{"formula": "layered hexagonal (held flat) AlN with Mg on 8.33% of the cation sites and Zr on 8.33% of the cation sites", "case": "clamped to the wurtzite phase's (0001) plane at -2% biaxial strain, one quasi-random Al40Mg4Zr4N48 cell", "xc": "r2SCAN+rVV10", "Bader charge of Al (average) [e]": 2.52, "Bader charge of Mg (average) [e]": 1.69, "Bader charge of Zr (average) [e]": 2.29, "Bader charge of N (average) [e]": -2.43}
{"formula": "(Be, Si) co-doped layered hexagonal AlN with 16.7% Be and 16.7% Si on the cation sites, layers held flat", "case": "stress-free, Al32Be8Si8N48 SQS supercell, one configuration", "xc": "r2SCAN+rVV10", "Bader charge of Al (average) [e]": 2.53, "Bader charge of Be (average) [e]": 1.75, "Bader charge of Si (average) [e]": 3.17, "Bader charge of N (average) [e]": -2.51}
{"formula": "cubic rocksalt (B1) AlN with magnesium and tin substituting 16.7% and 16.7% of the cations, respectively", "case": "stress-free, Al32Mg8Sn8N48 SQS supercell, one configuration", "xc": "r2SCAN+rVV10", "Bader charge of Al (average) [e]": 2.53, "Bader charge of Sn (average) [e]": 2.24, "Bader charge of Mg (average) [e]": 1.72, "Bader charge of N (average) [e]": -2.35}
{"formula": "cubic rocksalt (B1) Al0.75Sc0.25N with magnesium and silicon substituting 2.08% and 2.08% of the cations, respectively", "case": "stress-free, Al34Sc12SiMgN48 SQS supercell, one configuration", "xc": "r2SCAN+rVV10", "Bader charge of Al (average) [e]": 2.53, "Bader charge of Sc (average) [e]": 1.89, "Bader charge of Mg (average) [e]": 1.71, "Bader charge of Si (average) [e]": 3.10, "Bader charge of N (average) [e]": -2.36}
{"formula": "zinc blende Al0.75Sc0.25N with C on 4.17% of the anion sites and O on 4.17% of the anion sites", "case": "stress-free, Al36Sc12C2N44O2 SQS supercell, one configuration", "xc": "r2SCAN+rVV10", "Bader charge of Al (average) [e]": 2.48, "Bader charge of Sc (average) [e]": 1.87, "Bader charge of N (average) [e]": -2.33, "Bader charge of O (average) [e]": -1.63, "Bader charge of C (average) [e]": -3.04}
{"formula": "wurtzite AlN co-doped with Ga (4.17% of cation sites) and Gd (4.17% of cation sites)", "case": "stress-free, Al44Ga2Gd2N48 SQS supercell, one configuration", "xc": "r2SCAN+rVV10", "Bader charge of Al (average) [e]": 2.50, "Bader charge of Ga (average) [e]": 1.64, "Bader charge of Gd (average) [e]": 1.87, "Bader charge of N (average) [e]": -2.44}
{"formula": "monoclinic (P21/c) Hf0.5Zr0.5O2 with Al on 6.25% of the cation sites and F on 3.12% of the anion sites", "case": "stress-free, one quasi-random Hf15Zr15Al2O62F2 cell", "xc": "r2SCAN+rVV10", "Bader charge of Al (average) [e]": 2.60, "Bader charge of Hf (average) [e]": 2.72, "Bader charge of Zr (average) [e]": 2.68, "Bader charge of O (average) [e]": -1.36, "Bader charge of F (average) [e]": -0.84}
{"formula": "Al-Nb co-doped Pbcn HfO2 (6.25 cat.% Al, 6.25 cat.% Nb)", "case": "epitaxially strained to the (001) plane of the polar phase at -2% biaxial strain, in its own lowest-energy orientation, single Hf28Al2Nb2O64 SQS", "xc": "r2SCAN+rVV10", "Bader charge of Al (average) [e]": 2.60, "Bader charge of Hf (average) [e]": 2.73, "Bader charge of Nb (average) [e]": 2.90, "Bader charge of O (average) [e]": -1.37}
{"formula": "layered hexagonal (held flat) AlN with Zn on 16.7% of the cation sites and Hf on 16.7% of the cation sites", "case": "clamped to the wurtzite phase's (0001) plane at 0% biaxial strain, one quasi-random Al32Zn8Hf8N48 cell", "xc": "r2SCAN+rVV10", "Bader charge of Al (average) [e]": 2.52, "Bader charge of Zn (average) [e]": 1.11, "Bader charge of Hf (average) [e]": 2.33, "Bader charge of N (average) [e]": -2.25}
{"formula": "cubic rocksalt (B1) Al0.75Sc0.25N with zinc and zirconium substituting 8.33% and 8.33% of the cations, respectively", "case": "stress-free, Al28Sc12Zr4Zn4N48 SQS supercell, one configuration", "xc": "r2SCAN+rVV10", "Bader charge of Al (average) [e]": 2.52, "Bader charge of Sc (average) [e]": 1.89, "Bader charge of Zn (average) [e]": 1.13, "Bader charge of Zr (average) [e]": 2.36, "Bader charge of N (average) [e]": -2.23}
{"formula": "layered hexagonal (held flat) AlN with Hf on 6.25% of the cation sites and compensating vacancies on 2.08% of the cation sites", "case": "clamped to the wurtzite phase's (0001) plane at +2% biaxial strain, one quasi-random Al44Hf3N48 cell", "xc": "r2SCAN+rVV10", "Bader charge of Al (average) [e]": 2.52, "Bader charge of Hf (average) [e]": 2.34, "Bader charge of N (average) [e]": -2.46}